Simulation summary

AsB2Co5 in I4/mcm
functional: DFT-r2SCAN
shear modulus: 85 GPa
modulus of elasticity: 225 GPa

B3InP4 in I-42m
functional: DD-r²SCANH with spin-orbit coupling
excess of the smallest direct bandgap over the fundamental bandgap at the DD-r2SCANH level: 0.00 eV

Ca2BN2H in Pnma, gap: HSE06, wavelength: 589, thickness: 500
functional: r²SCAN with independent particles and HSE06's gap, where absorption reaches 1 per μm
remark: by direct transitions alone, 0.79 eV above the indirect gap
photon energy at which the absorption coefficient reaches 1 μm⁻¹: 4.58 eV

Al3Ba in Cmcm, (110) slab
functional: DFT-r2SCAN
vacuum work function: 2.66 eV

KMo2Se6Ta in P-62m
functional: r²SCAN+rVV10
B0: 39 GPa

AcNbO4 in Pnma
functional: DFT-HSE06
calculated Eg^dir: 4.72 eV
calculated density: 7.25 g/cm3
energy above the convex hull of competing phases: 24 meV atom⁻¹

Ni2GeSi in P21/m
functional: DFT-r2SCAN
remark: −0.46 eV on another face
adsorption energy of OH calculated with the r²SCAN functional: -1.47 eV

CuHg2InS4 in Pmn2_1
functional: DFT-r2SCAN
calculated density: 6.26 g/cm3
energy above the convex hull of competing phases: 16 meV atom⁻¹
cohesive energy: 2.79 eV atom⁻¹